Calculated properties

zirconium trialuminide (Al3Zr) (No. 139), zirconium interstitial, D023 structure by RPBE (remark: not checked against measurements; its lowest form is Zr on Al's site plus Al interstitial) => E_f,eff (300 °C, stoichiometric composition) 3.45 eV, E_bind (Zr on Al's site and Al interstitial, > 0 is attractive) 0.19 eV
InGaZnO4 in a low-density amorphous state at 5.53 g/cm³, O atom (bonded to 1 In and 3 Zn at 1.99 to 2.20 Å), defect-free, quenched sample 4 by LAK on r2SCAN geometries (remark: such values missed their lab check; a learned potential made the glass) => ¹⁷O quadrupolar coupling constant C_Q -1.66 MHz
H interstitial in amorphous In-Zn-O (In:Zn = 1:1), 162-atom sample no. 4 by HISS (remark: a learned potential made the glass; the activation energy is too high, to judge by measurements; the highest saddle's energy is only estimated; corrected for the glass's own relaxation) => macroscopic migration barrier, highest saddle on the easiest long-range path minus deepest-site energy, q = +1 1.47 eV
a-Al2O3 (7.2 OH/nm²), reaction C3H9OSi* + H2 → C3H10OSi + H* at a full inhibitor layer of (diethylamino)trimethylsilane (bound by SiMe3(NEt2) + H* → SiC3H9* + C4H11N; 2.7 per nm²), 1.11 nm² cell, gas at 10 Pa by transition-state theory on optB88-vdW//r2SCAN+rVV10 (remark: r2SCAN+rVV10 missed its lab check on layers' densities and losses; one patch of a glass that a learned potential made; the slab has a lower form) => kB T² d ln k/dT for the reaction from the adsorbed state at 250 °C 1.77 eV, base-10 logarithm of the unimolecular rate constant from the adsorbed state in s⁻¹ at 250 °C -6.8, decadic logarithm of the reverse reaction rate constant, k in s⁻¹, at 250 °C 7.7, Ea for desorption of the gaseous product (Arrhenius, 250 °C) 1.22 eV, log10 of the desorption rate constant of the gaseous product in s⁻¹ at 250 °C 6.6, log10 of the reaction probability per impingement at T = 250 °C -20.8
4-layer stack of BN in Ab Bc Ca Ac stacking, sites lettered from the bottom, anions in capitals by r2SCAN+rVV10 (remark: not checked against measurements) => layer-layer binding energy per vdW interface 21.16 meV/Å^2, ΔV (top vacuum − bottom vacuum) 243.5 mV, out-of-plane 2D polarization (positive upward) 2.156 pC/m
substitutional B at a top-layer Ni site of the Ni-terminated δ-Ni2Si(100) surface, axes b < a < c by BEEF-vdW on rescaled rev-vdW-DF2 geometries (remark: the same calculation in rev-vdW-DF2 missed its lab check on pure metals) => segregation energy E_seg with respect to the same type of site at a depth of 4.4 Å (negative if this site is favoured) -1.73 eV
first transition state in the aqueous cleavage of the Si-N bond of Si(OSi(OH)3)(OH)2-NHSiH3 (a cluster model of nitride with silica on it) by OH⁻, 3 further explicit waters, etchant at 1 mol/L, associative path; at this point: Si-O forms and H transfer by B3LYP-D4/C-PCM => Si-N bond distance (bond to the leaving group) 1.733 Å, imaginary frequency magnitude 731 cm-1, d(Si–O) of the forming bond 1.904 Å, angle between the forming bond and the leaving-group bond 86 degrees
a-InGaZnO (In:Ga:Zn = 3:1:2) with one O atom replaced by N, at an O site originally bonded to In at 2.03 Å, In at 2.05 Å, In at 2.08 Å by DFT (r2SCAN) (remark: a learned potential made the glass; not checked against measurements, and a related check on crystals missed; the RPA puts such levels lower in energy; one site in one model; in a larger cell the conduction band may take its electrons) => (-1/+1) level's depth below the conduction band minimum 0.74 eV